r2SCAN run on low-density non-crystalline InGaZnO4 (mass density 4.75 g/cm³), O atom (bonded to 2 Ga and 1 Zn at 1.81 to 1.93 Å), pristine structure from quench run 1 (remark: such values missed their lab check; a learned potential made the glass) finished: quadrupole coupling C_Q of ¹⁷O = 5.11 MHz, field-gradient asymmetry η = 0.28